B diffusion along the Σ17 (530)[001] symmetric tilt grain boundary in bcc Mo
functional: PBEsol
remark: the same calculation in r2SCAN missed its lab check
energy of the substitutional B above the most stable state of B there: 1.59 eV
energy of the interstitial B above the most stable state of B there: 0.00 eV